First-principles data

We ran LDA on r2SCAN+rVV10 geometries on a free-standing (111) film of 5 cation layers cut from polar orthorhombic (Pca21) Hf0.5Zr0.5O2 (polar axis c, Hf and Zr in alternate planes, at +1.5% biaxial strain, with 1 × (OH⁻ added on the positive face and H⁺ added on the negative face) per 47 Å² cell) (remark: not checked against measurements) and found that its surface formation energy (mean of both faces, relative to the equally strained crystal and free H2O at 0 K) is 1.22 J/m², its energy relative to the bulk monoclinic (P21/c) phase without strain and free H2O at 0 K is 436.0 meV per cation, its total energy of the uncleaved crystal at matching strain relative to that of undeformed monoclinic bulk (space group P21/c) is 79.2 meV per cation and its E_ads per charge pair put on the faces of the bare film by taking up H2O (negative if favourable) is -2.124 eV.
We ran PBEsol on r2SCAN+rVV10 geometries on an unsupported (001) nanosheet comprising 6 cationic layers of m-HfO2 (P21/c) (surface substitution 3 O → 2 N, coverage 1 per 26 Å² on each side) (remark: not checked against measurements) and found that its surface formation energy (mean of both faces, relative to the crystal and free NH3 and H2O at 0 K) is 4.70 J/m², its ΔE vs. bulk m-phase (P21/c) and free NH3 and H2O at 0 K is 1287.9 meV per cation, its substitution energy relative to the bare film per 3 O replaced with 2 N, with NH3 as reactant and H2O as product (negative if favourable) is 4.931 eV and its magnitude of the vacuum-level step across the film is 0.00 eV.
When a free-standing (100) film of 8 cation layers cut from cubic (Fm-3m) ZrO2 (bare, held to its symmetry) is calculated with r2SCAN+rVV10 (remark: not checked against measurements; keeps its phase only while its symmetry is held), the surface formation energy (mean of both faces) is 2.69 J/m², the relative energy with the bulk monoclinic (P21/c) phase set to zero is 679.1 meV per cation, the ΔE above the lowest-energy configuration found for the same film is 286 meV per cation and the magnitude of the vacuum-level step across the film is 0.00 eV.
When a free-standing (110) film of 3 cation layers cut from α-PbO2-type (Pbcn) TiO2 (indexed on a 4.5 × 5.5 × 4.9 Å cell, bare) is calculated with r2SCAN+rVV10 (remark: not checked against measurements), the surface formation energy (mean of both faces) is 1.35 J/m² and the magnitude of the vacuum-level step across the film is 0.00 eV.